When the (10-10) surface of MgCd₂Se₃ (magnesium cadmium selenide) in P6₃mc, hexagonal (3.8 Å film) is calculated with revPBE, the electron affinity is 3.32 eV.
We ran HSE06 on a two-dimensional crystal of 2H-SSeW (2 layers) (remark: doubtful) and found that its electron affinity is 3.12 eV.
When the (10-10) surface of w-boron nitride (13.3 Å film) is calculated with PBE, the electron affinity is 2.60 eV. In experiments on BN (cubic, F-43m), the electron affinity is -0.3 eV.
When the (110) surface of rutile TiO2 in P42/mnm (16.2 Å film) is calculated with rSCAN, the electron affinity is 5.68 eV. When TiO2 (rutile, P42/mnm) is measured, the electron affinity is 3.9 eV (approximate).